{"compound": "ordered HgS0.5Se0.5", "space_group": "P-4m2", "system": "+1% uniaxial strain along [001], other dimensions held", "method": "r2SCAN", "remark": "without LO-TO splitting", "maximum zone-center phonon frequency (no LO-TO splitting) [cm-1]": 221}